Simulation summary

Q: What does r2SCAN give for Ta$_8$InC$_4$ in C2/m?
A: The formation enthalpy is -0.55 eV per atom.

Q: What does r2SCAN give for La12Ni6Zn in Im-3?
A: The formation enthalpy is -0.23 eV per atom.

Q: What does r2SCAN+rVV10 give for MoTeSe in Cm?
A: The formation enthalpy is -0.52 eV per atom.

Q: What does r2SCAN+D4 give for Sb$_4$S$_3$ in Pnma?
A: The formation enthalpy is -0.15 eV per atom.

Q: What does r2SCAN+rVV10 give for KTa$_2$Te$_4$ in C2/m?
A: The formation enthalpy is -0.61 eV per atom.

Task: estimate the r2SCAN result for Ti$_2$Ge in P-62m.
Answer: formation enthalpy -0.67 eV per atom

Q: What does r2SCAN+U give for Mg$_3$Nb$_2$O$_8$ in C2/c?
A: The formation enthalpy is -3.08 eV per atom.

Q: What does r2SCAN give for MgNiCu in Cmcm?
A: The formation enthalpy is -0.05 eV per atom.

Q: What does HSE06 give for Ag$_2$SnSeS$_2$ in Cc?
A: The formation enthalpy is -0.33 eV per atom.

Task: estimate the r2SCAN+rVV10 result for CaPo in Fm-3m.
Answer: formation enthalpy -1.63 eV per atom

Task: estimate the r2SCAN+U result for MgGeO$_3$ ilmenite.
Answer: formation enthalpy -2.43 eV per atom
In the lab, MgGeO3 (phase not stated) shows a formation enthalpy of -2.5046 eV/atom (298 K).

Q: What does r2SCAN+rVV10 give for AuGaSn in P4/nmm?
A: The formation enthalpy is -0.11 eV per atom.

Task: estimate the r2SCAN+U result for Cd$_3$CoFe$_8$O$_{16}$ in P-4m2.
Answer: formation enthalpy -1.58 eV per atom

Task: estimate the r2SCAN+rVV10 result for YTeBr in Pmmn.
Answer: formation enthalpy -1.87 eV per atom

Task: estimate the r2SCAN result for Hf$_2$Cr$_2$C$_3$ in C2/m.
Answer: formation enthalpy -0.57 eV per atom

Task: estimate the r2SCAN result for LaNiGe$_2$ in Cmcm.
Answer: formation enthalpy -0.81 eV per atom

Task: estimate the r2SCAN+rVV10 result for Hg$_4$CdAs$_2$I$_4$ in P2$_1$.
Answer: formation enthalpy -0.32 eV per atom

Task: estimate the r2SCAN result for hcp Fe in P6$_3$/mmc.
Answer: formation enthalpy 0.17 eV per atom

Q: What does HSEsol give for ZnSnSbP in Cc?
A: The formation enthalpy is -0.15 eV per atom.

Q: What does r2SCAN give for BaNb$_7$O$_9$ in P4/mmm?
A: The formation enthalpy is -2.52 eV per atom.

Task: estimate the r2SCAN result for ReNi$_7$ in Fm-3m.
Answer: formation enthalpy 0.10 eV per atom

Task: estimate the r2SCAN+rVV10 result for Tl$_2$B$_{12}$H$_{12}$ in Fm-3.
Answer: formation enthalpy -0.22 eV per atom

Q: What does r2SCAN+rVV10 give for CuHg2AlS4 in I-42m?
A: The formation enthalpy is -0.58 eV per atom.

Task: estimate the PBEsol result for cuprostibite (Cu$_2$Sb).
Answer: formation enthalpy 0.01 eV per atom
In experiments on it, the formation enthalpy is -2.75 kcal/mol.